| Crystal | Symmetry | System | Theory | Mean velocity of electrons over their first 50 nm at 100 kV/cm [10⁷ cm/s] | Electron mobility along the field by Monte Carlo [cm²/(V s)] |
|---|---|---|---|---|---|
| chalcopyrite MgSnAs2 | I-42d, #122 | bands: hse06, direction: fastest, kelvin: 300, field: 100, length: 50 | ensemble Monte Carlo (on r2SCAN's valleys corrected by HSE06) | 4.30 | 3600 |
| ordered Sc0.25Ga0.75N | Cm, #8 | bands: hse06, direction: fastest, kelvin: 300, field: 100, length: 50 | ensemble Monte Carlo (on r2SCAN's valleys corrected by HSE06) | 2.15 | 1700 |